Simulation summary

rev-vdW-DF2 predicts that the reaction Rh(hfac)(CO)2* + O* → Rh(CF3C(O)CC(CF3)O)(CO)2* + OH* on Rh(111) precovered with 7.6 O per nm² (1.57 nm² cell, hfac: hexafluoroacetylacetonate) (remark: this method missed its lab check on clean surfaces' barriers; the layer has a lower arrangement that the search missed; the barrier may be too high, as the path starts above the reactants' lowest state; the layer rearranges into a higher form than its reference, and a lower one may exist; the search may have missed a lower arrangement of the layer; the clean surface's cell may differ in width) has a difference in gas-referenced transition-state energy between the covered and clean surfaces (covered − clean) of 3.06 eV. rev-vdW-DF2 predicts that the surface step IrF6* + Si* → IrF5* + SiF* on an Ir(211) slab carrying 3.7 preadsorbed Si atoms per nm² (1.09 nm² surface supercell) (remark: this method missed its lab check on clean surfaces' barriers; only an estimate, as no saddle converged; the clean surface's value is doubtful; it binds differently on the clean surface) has a difference in gas-referenced transition-state energy between the covered and clean surfaces (covered − clean) of 0.10 eV. RPBE//rev-vdW-DF2 predicts that H loss from SiH4* to give SiH3* and H* on the Si-terminated (10-12) facet of NbSi2 already carrying 16.9 Nb adatoms per nm² (1.53 nm² surface supercell) (remark: the surface itself rearranges; counts from the reactant's rearranged layer; the layer is metastable; the clean surface's value is doubtful) has a difference in gas-referenced transition-state energy between the covered and clean surfaces (covered − clean) of -1.63 eV. rev-vdW-DF2 predicts that SiCl4(ads) → SiCl3(ads) + Cl(ads) on Si-terminated IrSi(011), axes b < a < c, at an Si precoverage of 7.6 nm⁻² (1.57 nm² surface supercell) (remark: this method missed its lab check on clean surfaces' barriers; the saddle is mainly another motion than the bond's breaking; it binds differently on the clean surface) has a difference in gas-referenced transition-state energy between the covered and clean surfaces (covered − clean) of -0.39 eV. RPBE//rev-vdW-DF2 predicts that the reaction Ru(chd)(CO)3* → Ru(cyclo[CH2CHCHCHCHCH])(CO)3* + H* on Ru(10-15) precovered with 5.9 CO per nm² (1.69 nm² cell, chd: 1,3-cyclohexadiene) (remark: the barrier may be far too high, as the path may not begin at the reactant's lowest pose; the clean surface was searched harder than the layer; it binds differently on the clean surface; the clean surface's cell may differ in width) has a difference in gas-referenced transition-state energy between the covered and clean surfaces (covered − clean) of 1.94 eV. optB88-vdW//rev-vdW-DF2 predicts that the reaction TiCpCl3* → TiCpCl2* + Cl* on Si-terminated C54-TiSi2(111) precovered with 3.7 N(CH3)2 per nm² (1.36 nm² surface supercell) (remark: the same calculation in rev-vdW-DF2 missed its lab check on clean surfaces' barriers; the layer rearranges into a higher form than its reference, and a lower one may exist; it binds differently on the clean surface) has a difference in gas-referenced transition-state energy between the covered and clean surfaces (covered − clean) of 0.59 eV. RPBE//rev-vdW-DF2 predicts that the dissociation of adsorbed HCOOH into adsorbed COOH and H on Mo(110) at an EtCp precoverage of 2.3 nm⁻² (1.75 nm² surface supercell) (remark: the barrier may be far too high, as the path may not begin at the reactant's lowest pose; the clean surface's cell may differ in width) has a difference in gas-referenced transition-state energy between the covered and clean surfaces (covered − clean) of 0.64 eV. rev-vdW-DF2 predicts that the reaction Co(iPr-dad)2* → Co(CH3CH(CH3)NCHCNCH(CH3)CH3)(iPr-dad)* + H* on Co/Si-terminated CoSi(100) precovered with 20.5 Co per nm² (1.56 nm² cell, iPr-dad: 1,4-diisopropyl-1,4-diazabutadiene) (remark: this method missed its lab check on clean surfaces' barriers; the surface itself rearranges; DFT didn't follow the whole path; it binds differently on the clean surface) has a difference in gas-referenced transition-state energy between the covered and clean surfaces (covered − clean) of -2.63 eV.